{"compound": "LuScTe", "space_group": "P4/nmm", "method": "PBEsol", "frequency of the lowest Γ-point optical mode (negative values denote imaginary frequencies) [cm-1]": 70.79, "phonon-limited basal-plane resistivity at 300 K [μΩ·cm]": 34.15, "c-axis electron-phonon resistivity at 300 K [μΩ·cm]": 55.65, "electron-phonon coupling strength λ": 0.333, "mean free path l_e of conduction electrons at 300 K [nm]": 4.466}
{"compound": "Be3CdSe2Te2", "space_group": "C2, no. 5", "method": "r2SCAN", "one-third of the trace of the high-frequency dielectric tensor": 6.605, "directionally averaged long-wavelength refractive index": 2.570}